Crystal  Symmetry  Functional  Result
NiGd6Cl10  P-1  r2SCAN+rVV10 shifted to the HSE06 gap  refractive index at long wavelengths 2.65; electronic permittivity 7.01; refractive index at 589 nm 1.36; birefringence at long wavelengths 0.238; birefringence at 589 nm 0.322; onset of direct absorption at 1 per μm 1.04 eV
Ce2O2BrCl  P4mm  r2SCAN+U shifted to the HSE06 gap  refractive index at long wavelengths 1.96; electronic permittivity 3.84; refractive index at 589 nm 1.99; birefringence at long wavelengths 0.044; birefringence at 589 nm 0.046; Abbe number 43
AlTeBr  P21/c  r2SCAN+rVV10 shifted to the HSE06 gap  refractive index at long wavelengths 2.23; electronic permittivity 4.96; refractive index at 589 nm 2.34; birefringence at long wavelengths 0.136; birefringence at 589 nm 0.179; Abbe number 15
AlAsS4  I222  r2SCAN+rVV10 shifted to the HSE06 gap  refractive index at long wavelengths 2.15; electronic permittivity 4.64; refractive index at 589 nm 2.24; birefringence at long wavelengths 0.211; birefringence at 589 nm 0.225; Abbe number 18
LiSrPuSe3  P21/m  r2SCAN+rVV10 shifted to the HSE06 gap  refractive index at long wavelengths 2.37; electronic permittivity 5.61; refractive index at 589 nm 2.69; birefringence at long wavelengths 0.165; birefringence at 589 nm 0.424; onset of direct absorption at 1 per μm 2.02 eV
C12H9BrN2O  P-1  r2SCAN+rVV10 shifted to the HSE06 gap  refractive index at long wavelengths 1.86; electronic permittivity 3.47; refractive index at 589 nm 1.93; birefringence at long wavelengths 0.592; birefringence at 589 nm 0.701; Abbe number 15
Rb2VCl4  I4/mmm  r2SCAN+U+rVV10 shifted to the HSE06 gap  refractive index at long wavelengths 1.67; electronic permittivity 2.79; refractive index at 589 nm 1.69; birefringence at long wavelengths 0.000; birefringence at 589 nm 0.001; Abbe number 45
UCsS3  P63/mmc  r2SCAN+rVV10 shifted to the HSE06 gap  refractive index at long wavelengths 2.30; electronic permittivity 5.31; refractive index at 589 nm 2.60; birefringence at long wavelengths 0.448; birefringence at 589 nm 0.757; onset of direct absorption at 1 per μm 1.80 eV